Crystal	Symmetry	Case	Method	Result	measured
U2PtC2	No. 139	-	PBEsol+SOC	net magnetization 0.4 μB per atom	-
γ-magnesium orthogermanate	-	at a pressure of 7.5 GPa	WC	electron effective mass 0.32 m_0	-
Y3Ni4Zn2	No. 12	keeping the Sc3Ni4Zn2 lattice	r²SCAN	calculated E_gap 0.0 eV	-
Ta4Mo3	No. 139	-	r²SCAN	unit-cell edge length a 3.230 angstrom; lattice parameter c 22.66 angstrom; crystallographic density Dx 14.21 g cm⁻³; average nearest-neighbor distance 2.774 angstrom	-
silver gallium diselenide	No. 72	-	LDA	calculated direct band gap 1.188 eV	AgGaSe2 (I-42d): band gap = 1.8 eV
Nb3V3RhGa	No. 146	-	r²SCAN	ΔHf -0.3 eV/atom	-
BaHg4Sb2	No. 12	-	GGA-PBEsol	DOS near EF (about ±0.2 eV) 0.386 states/eV per atom	-
CsGaCl3	No. 221	relaxed from Pm-3m	WC	DOS near EF (about ±0.2 eV) 0.178 states/eV per atom	-